Computed values

harmonic transition-state theory on r2SCAN+rVV10//rev-vdW-DF2 run on reaction CO* → C* + O* on Ir(111) precovered with 3.9 CH per nm², 1.03 nm² cell (remark: the same calculation in rev-vdW-DF2 missed its lab check on clean surfaces' barriers) finished: log10 k_f(200 °C) in s⁻¹ = -25.2, log10 k_f(300 °C) in s⁻¹ = -18.7, log10 k_f(400 °C) in s⁻¹ = -14.2, log10 of the reverse rate coefficient in s⁻¹ per surface site at 300 °C, for unit coverages of the reacting species = -3.6, decadic logarithm of the reactive sticking coefficient at 300 °C in the absence of blocking by the layer = -15.5
harmonic transition-state theory on RPBE//rev-vdW-DF2 run on reaction Ru(EtCp)(dmpd)* + O* → Ru(cyclo[C(CHCH3)CHCHCHCH])(dmpd)* + OH* on Ru(0001) precovered with 7.5 O per nm², 1.59 nm² cell, dmpd: 2,4-dimethylpentadienyl (remark: the barrier may be too high, as the path starts above the reactants' lowest state; may be too fast, as any rise to the separated fragments isn't counted) finished: log₁₀(k_1/s⁻¹), forward step, per site with θ = 1 for each adsorbed reactant, T = 200 °C = 6.1, log₁₀(k_1/s⁻¹), forward step, per site with θ = 1 for each adsorbed reactant, T = 300 °C = 7.5, log₁₀(k_1/s⁻¹), forward step, per site with θ = 1 for each adsorbed reactant, T = 400 °C = 8.5
harmonic transition-state theory on r2SCAN+rVV10//rev-vdW-DF2 run on Mo(NH)Br3* decomposition to Mo(NH)Br2* + Br* over Mo/N-terminated β-Mo2N(001) (remark: the same calculation in rev-vdW-DF2 missed its lab check on barriers; the program warned about an electronic state) finished: log10 k_f(200 °C) in s⁻¹ = 10.3, log10 k_f(300 °C) in s⁻¹ = 10.7, log10 k_f(400 °C) in s⁻¹ = 11.0, log10 of the reverse rate coefficient in s⁻¹ per surface site at 300 °C, for unit coverages of the reacting species = 9.4
harmonic transition-state theory on RPBE//rev-vdW-DF2 run on surface dissociation of NO* to N* + O* on Mo(110) precovered by oxygen (10.7 atoms nm⁻²), 1.12 nm² cell (remark: the layer rearranges into a higher form than its reference, and a lower one may exist; the layer has a lower arrangement that the search missed; the barrier may be too high, as the path starts above the reactants' lowest state; no saddle was found on the path) finished: log10 k_f(200 °C) in s⁻¹ = 8.3, log10 k_f(300 °C) in s⁻¹ = 9.2, log10 k_f(400 °C) in s⁻¹ = 9.9, log10 of the reverse rate coefficient in s⁻¹ per surface site at 300 °C, for unit coverages of the reacting species = -16.8
harmonic transition-state theory on r2SCAN+rVV10//rev-vdW-DF2 run on decomposition of adsorbed cyclo[CH(SiH3)CHCHCHCH] to surface-bound cyclopentadienyl and SiH3 on the silicon-terminated (10-11) face of hexagonal MoSi2 (remark: the same calculation in rev-vdW-DF2 missed its lab check on barriers; the surface itself rearranges) finished: log10 k_f(200 °C) in s⁻¹ = -3.6, log10 k_f(300 °C) in s⁻¹ = -0.8, log10 k_f(400 °C) in s⁻¹ = 1.2, log10 of the reverse rate coefficient in s⁻¹ per surface site at 300 °C, for unit coverages of the reacting species = -4.2, base-10 logarithm of the reactive sticking coefficient at 300 °C = -7.2
harmonic transition-state theory on optB88-vdW//rev-vdW-DF2 run on the reaction RhCl(CO)2* → Rh(CO)2* + Cl* on Rh(111) precovered with 4.0 NH per nm², 1.01 nm² cell (remark: the same calculation in rev-vdW-DF2 missed its lab check on clean surfaces' barriers; may be too fast, as any rise to the separated fragments isn't counted) finished: log10 k_f(200 °C) in s⁻¹ = 7.7, log10 k_f(300 °C) in s⁻¹ = 8.7, log10 k_f(400 °C) in s⁻¹ = 9.4, decadic logarithm of the reactive sticking coefficient at 300 °C in the absence of blocking by the layer = 0.0
harmonic transition-state theory on optB88-vdW//rev-vdW-DF2 run on the reaction CH3CH2NHCH3* → CH3NHCH2CH2* + H* on Ni/Si-terminated NiSi(111) (remark: the same calculation in rev-vdW-DF2 missed its lab check on barriers) finished: log10 k_f(200 °C) in s⁻¹ = -2.4, log10 k_f(300 °C) in s⁻¹ = 0.1, log10 k_f(400 °C) in s⁻¹ = 1.9, log10 of the reverse rate coefficient in s⁻¹ per surface site at 300 °C, for unit coverages of the reacting species = -3.6, base-10 logarithm of the reactive sticking coefficient at 300 °C = -4.0
harmonic transition-state theory on optB88-vdW//rev-vdW-DF2 run on reaction TiCpCl2* → TiCpCl* + Cl* on Al-terminated γ-TiAl(110) (remark: the same calculation in rev-vdW-DF2 missed its lab check on barriers) finished: log10 k_f(200 °C) in s⁻¹ = 9.8, log10 k_f(300 °C) in s⁻¹ = 10.4, log10 k_f(400 °C) in s⁻¹ = 10.7, log10 of the reverse rate coefficient in s⁻¹ per surface site at 300 °C, for unit coverages of the reacting species = 11.5